Calculated properties

Q: What does r²SCAN+rVV10 give for Hf2SnC MAX phase?
A: The α_sol (flat surface) is 46 %, the −Re(ε)/Im(ε) at a wavelength of 633 nm is 0.00, the reflectivity R(λ = 633 nm) is 47 %, the visible light transmittance of a film 10 nm thick is 28 %, the difference in reflectivity between polarization directions at a wavelength of 633 nm is 12 points and the second-largest principal plasma energy ħω_p as a fraction of the largest is 1.

Task: estimate the r²SCAN+rVV10 result for Y2C electride.
Answer: α_sol (flat surface) 62 %, −Re(ε)/Im(ε) at a wavelength of 633 nm 0.00, reflectivity R(λ = 633 nm) 39 % and difference in reflectivity between polarization directions at a wavelength of 633 nm 6 points

Q: What does DFT (r2SCAN) give for SrCuGa [P63/mmc]?
A: The α_sol (flat surface) is 30 %, the −Re(ε)/Im(ε) at a wavelength of 633 nm is 1.84, the reflectivity R(λ = 633 nm) is 69 % and the visible light transmittance of a 10 nm thick film is 55 %.

Task: estimate the DFT (r2SCAN) result for Ca7Mg6Si14 [P6/mmm].
Answer: α_sol (flat surface) 55 %, −Re(ε)/Im(ε) at a wavelength of 555 nm 0.00, reflectivity R(λ = 555 nm) 42 %, visible light transmittance of a film 10 nm thick 27 %, difference in reflectivity between polarization directions at a wavelength of 555 nm 16 points and second-largest principal plasma energy ħω_p as a fraction of the largest 0.31

Task: estimate the DFT (r2SCAN) result for SrCu3Si [P4/nmm].
Answer: α_sol (flat surface) 39 %, −Re(ε)/Im(ε) at a wavelength of 555 nm 0.47, reflectivity R(λ = 555 nm) 60 %, visible light transmittance of a film 10 nm thick 31 %, difference in reflectivity between polarization directions at a wavelength of 555 nm 19 points and second-largest principal plasma energy ħω_p as a fraction of the largest 0.75

Q: What does DFT (r2SCAN) give for ordered Ba0.5Sr0.5Cu2As2 [P4mm]?
A: The α_sol (flat surface) is 50 %, the −Re(ε)/Im(ε) at a wavelength of 800 nm is 0.55, the reflectivity R(λ = 800 nm) is 50 %, the visible light transmittance of a film 10 nm thick is 55 % and the difference in reflectivity between polarization directions at a wavelength of 800 nm is 46 points.

Q: What does DFT (r2SCAN) give for Zr7ZnP8 [Fm-3m]?
A: The α_sol (flat surface) is 46 %, the −Re(ε)/Im(ε) at a wavelength of 633 nm is 0.00, the reflectivity R(λ = 633 nm) is 50 %, the visible light transmittance of a film 10 nm thick is 34 %, the difference in reflectivity between polarization directions at a wavelength of 633 nm is 0 points and the second-largest principal plasma energy ħω_p as a fraction of the largest is 1.

Task: estimate the DFT (r2SCAN) result for BaRh2P2 [I4/mmm].
Answer: α_sol (flat surface) 53 %, −Re(ε)/Im(ε) at a wavelength of 633 nm 0.00, reflectivity R(λ = 633 nm) 39 %, visible light transmittance of a film 10 nm thick 42 %, difference in reflectivity between polarization directions at a wavelength of 633 nm 0 points and imaginary part of the interband dielectric function averaged over 800–2500 nm 15.0

Task: estimate the r²SCAN+rVV10 result for BiSnTe [P3m1].
Answer: α_sol (flat surface) 10 %, −Re(ε)/Im(ε) at a wavelength of 633 nm 4.31, reflectivity R(λ = 633 nm) 92 %, visible light transmittance of a film 10 nm thick 28 % and difference in reflectivity between polarization directions at a wavelength of 633 nm 1 points

Task: estimate the DFT (r2SCAN) result for Hf4CN3 [R-3m].
Answer: α_sol (flat surface) 20 %, −Re(ε)/Im(ε) at a wavelength of 800 nm 5.90, reflectivity R(λ = 800 nm) 94 %, visible light transmittance of a film 10 nm thick 72 %, difference in reflectivity between polarization directions at a wavelength of 800 nm 4 points and second-largest principal plasma energy ħω_p as a fraction of the largest 1

Q: What does DFT (r2SCAN) give for MoAlB MAB phase [Cmcm]?
A: The α_sol (flat surface) is 53 %, the −Re(ε)/Im(ε) at a wavelength of 250 nm is 0.08, the reflectivity R(λ = 250 nm) is 54 %, the visible light transmittance of a film 10 nm thick is 24 %, the difference in reflectivity between polarization directions at a wavelength of 250 nm is 6 points and the second-largest principal plasma energy ħω_p as a fraction of the largest is 0.72.

Q: What does DFT (r2SCAN) give for Ba2Sr3Zn7 [P-62m]?
A: The α_sol (flat surface) is 34 %, the −Re(ε)/Im(ε) at a wavelength of 633 nm is 1.29, the reflectivity R(λ = 633 nm) is 74 %, the visible light transmittance of a film 10 nm thick is 46 % and the difference in reflectivity between polarization directions at a wavelength of 633 nm is 11 points.

Task: estimate the DFT (r2SCAN) result for Ca2AgSi3 [Fmmm].
Answer: α_sol (flat surface) 58 %, −Re(ε)/Im(ε) at a wavelength of 300 nm 0.23, reflectivity R(λ = 300 nm) 50 % and visible light transmittance of a film 10 nm thick 27 %

Q: What does DFT (r2SCAN) give for MgAlGe [P4/nmm]?
A: The α_sol (flat surface) is 33 %, the −Re(ε)/Im(ε) at a wavelength of 250 nm is 1.92, the reflectivity R(λ = 250 nm) is 77 %, the visible light transmittance of a film 10 nm thick is 29 %, the difference in reflectivity between polarization directions at a wavelength of 250 nm is 2 points and the second-largest principal plasma energy ħω_p as a fraction of the largest is 1.

Task: estimate the DFT (r2SCAN) result for potarite (PdHg) [P4/mmm].
Answer: α_sol (flat surface) 37 %, −Re(ε)/Im(ε) at a wavelength of 800 nm 0.69, reflectivity R(λ = 800 nm) 66 % and visible light transmittance of a film 10 nm thick 32 %

Task: estimate the DFT (r2SCAN) result for Rh2Al9 [P21/c].
Answer: α_sol (flat surface) 39 %, −Re(ε)/Im(ε) at a wavelength of 633 nm 0.00, reflectivity R(λ = 633 nm) 57 %, visible light transmittance of a film 10 nm thick 14 %, difference in reflectivity between polarization directions at a wavelength of 633 nm 5 points and second-largest principal plasma energy ħω_p as a fraction of the largest 0.81